{"formula": "Sr2Ca6Pd", "sg": "Fm-3m", "xc": "DFT (r2SCAN)", "real part of the dielectric function at 633 nm": -9.0, "imaginary part of the dielectric constant at a wavelength of 633 nm": 5.5}
{"formula": "NbRu6Ga5", "sg": "Cmmm", "xc": "DFT (r2SCAN)", "real part of the dielectric function at 633 nm": 11, "imaginary part of the dielectric constant at a wavelength of 633 nm": 12}
{"formula": "La2GaGe3", "sg": "Pmm2", "xc": "DFT (r2SCAN)", "real part of the dielectric function at 633 nm": -9.0, "imaginary part of the dielectric constant at a wavelength of 633 nm": 17}
{"formula": "SrPtZn2", "sg": "R3m", "xc": "DFT (r2SCAN)", "real part of the dielectric function at 633 nm": -10, "imaginary part of the dielectric constant at a wavelength of 633 nm": 8.5}
{"formula": "Ru2ZnSi2", "sg": "P4/mbm", "xc": "DFT (r2SCAN)", "real part of the dielectric function at 633 nm": 0.36, "imaginary part of the dielectric constant at a wavelength of 633 nm": 11}
{"formula": "Hf4CAs2N", "sg": "P-3m1", "xc": "DFT (r2SCAN)", "real part of the dielectric function at 633 nm": 2.9, "imaginary part of the dielectric constant at a wavelength of 633 nm": 16}
{"formula": "NiRh2Pt", "sg": "I-4m2", "xc": "DFT (r2SCAN)", "real part of the dielectric function at 633 nm": -31, "imaginary part of the dielectric constant at a wavelength of 633 nm": 34}
{"formula": "Ta2Nb", "sg": "P-3m1", "xc": "DFT (r2SCAN)", "real part of the dielectric function at 633 nm": -3.9, "imaginary part of the dielectric constant at a wavelength of 633 nm": 9.6}
{"formula": "MgPt2Si", "sg": "Cmcm", "xc": "DFT (r2SCAN)", "real part of the dielectric function at 633 nm": -1.9, "imaginary part of the dielectric constant at a wavelength of 633 nm": 15}
{"formula": "LaAl3", "sg": "P63/mmc", "xc": "DFT (r2SCAN)", "real part of the dielectric function at 633 nm": -11, "imaginary part of the dielectric constant at a wavelength of 633 nm": 25}
{"formula": "Y3Au2Zn2Si4", "sg": "Immm", "xc": "DFT (r2SCAN)", "real part of the dielectric function at 633 nm": 4.3, "imaginary part of the dielectric constant at a wavelength of 633 nm": 19}
{"formula": "ZnGa8", "sg": "I4/mmm", "xc": "DFT (r2SCAN)", "real part of the dielectric function at 633 nm": -62, "imaginary part of the dielectric constant at a wavelength of 633 nm": 18}
{"formula": "Ti5WC6", "sg": "C2/m", "xc": "DFT (r2SCAN)", "real part of the dielectric function at 633 nm": 11, "imaginary part of the dielectric constant at a wavelength of 633 nm": 11}
{"formula": "Sr2Au4InGa3", "sg": "P-4m2", "xc": "DFT (r2SCAN)", "real part of the dielectric function at 633 nm": -13, "imaginary part of the dielectric constant at a wavelength of 633 nm": 21}
{"formula": "Ca2AlSi", "sg": "Amm2", "xc": "DFT (r2SCAN)", "real part of the dielectric function at 633 nm": 2.1, "imaginary part of the dielectric constant at a wavelength of 633 nm": 17}
{"formula": "ScIrGa2", "sg": "P21/m", "xc": "DFT (r2SCAN)", "real part of the dielectric function at 633 nm": -4.7, "imaginary part of the dielectric constant at a wavelength of 633 nm": 17}
{"formula": "LiGdCu2P2", "sg": "P-3m1", "xc": "DFT (r2SCAN)", "real part of the dielectric function at 633 nm": 11, "imaginary part of the dielectric constant at a wavelength of 633 nm": 16}
{"formula": "La2IrSn", "sg": "P21/m", "xc": "DFT (r2SCAN)", "real part of the dielectric function at 633 nm": 0.59, "imaginary part of the dielectric constant at a wavelength of 633 nm": 11}
{"formula": "Ni3CuSi6", "sg": "R-3m", "xc": "DFT (r2SCAN)", "real part of the dielectric function at 633 nm": 3.1, "imaginary part of the dielectric constant at a wavelength of 633 nm": 19}
{"formula": "Sc6P5", "sg": "C2/m", "xc": "DFT (r2SCAN)", "real part of the dielectric function at 633 nm": 12, "imaginary part of the dielectric constant at a wavelength of 633 nm": 13}
{"formula": "Zr4PdZn", "sg": "P4/mmm", "xc": "DFT (r2SCAN)", "real part of the dielectric function at 633 nm": -1.2, "imaginary part of the dielectric constant at a wavelength of 633 nm": 25}
{"formula": "NaSnS2", "sg": "R-3m", "xc": "DFT (r2SCAN)", "real part of the dielectric function at 633 nm": 6.8, "imaginary part of the dielectric constant at a wavelength of 633 nm": 0.15}
{"formula": "Y3Rh4Ge4", "sg": "Immm", "xc": "DFT (r2SCAN)", "real part of the dielectric function at 633 nm": -4.4, "imaginary part of the dielectric constant at a wavelength of 633 nm": 15}
{"formula": "Rb3LiTl2F9", "sg": "P-3m1", "xc": "DFT (r2SCAN)", "real part of the dielectric function at 633 nm": 0.73, "imaginary part of the dielectric constant at a wavelength of 633 nm": 1.1}
{"formula": "MnCo2", "sg": "Fd-3m", "xc": "DFT (r2SCAN)", "real part of the dielectric function at 633 nm": -2.7, "imaginary part of the dielectric constant at a wavelength of 633 nm": 21}
{"formula": "Sr3Ca4Au4", "sg": "Immm", "xc": "DFT (r2SCAN)", "real part of the dielectric function at 633 nm": -12, "imaginary part of the dielectric constant at a wavelength of 633 nm": 10}
{"formula": "ScMoGe", "sg": "P4/nmm", "xc": "DFT (r2SCAN)", "real part of the dielectric function at 633 nm": -2.9, "imaginary part of the dielectric constant at a wavelength of 633 nm": 24}
{"formula": "LaZnSi", "sg": "I-4m2", "xc": "DFT (r2SCAN)", "real part of the dielectric function at 633 nm": 4.8, "imaginary part of the dielectric constant at a wavelength of 633 nm": 18}
{"formula": "ZrTa2P", "sg": "Cmcm", "xc": "DFT (r2SCAN)", "real part of the dielectric function at 633 nm": 3.2, "imaginary part of the dielectric constant at a wavelength of 633 nm": 23}
{"formula": "YPd3AuB", "sg": "P6/mmm", "xc": "DFT (r2SCAN)", "real part of the dielectric function at 633 nm": -9.5, "imaginary part of the dielectric constant at a wavelength of 633 nm": 15}
{"formula": "HfNb2Pd", "sg": "P4mm", "xc": "DFT (r2SCAN)", "real part of the dielectric function at 633 nm": -7.5, "imaginary part of the dielectric constant at a wavelength of 633 nm": 29}
{"formula": "HfNiRuAl", "sg": "F-43m", "xc": "DFT (r2SCAN)", "real part of the dielectric function at 633 nm": 5.2, "imaginary part of the dielectric constant at a wavelength of 633 nm": 14}